## BiGaO<sub>2</sub>(CO<sub>3</sub>) (space group C2/m, No. 12)
r2SCAN+rVV10 results
cell volume per atom: 11.2 Å3/atom

## Cu4VO4 (space group C2/m)
r2SCAN+U results
formation energy per atom: -1.06 eV atom⁻¹

## Ba<sub>3</sub>Zn<sub>2</sub>O<sub>5</sub> (space group C2/c, No. 15)
DFT-r2SCAN results
net magnetization: 0.00 μB per atom

## Mo<sub>4</sub>RhB<sub>4</sub> (space group C2/m, No. 12)
DFT-r2SCAN results
density: 9.09 g cm⁻³
decomposition energy ΔE<sub>d</sub> (compound minus competing phases): 25 meV atom⁻¹
cohesion energy: 6.32 eV atom⁻¹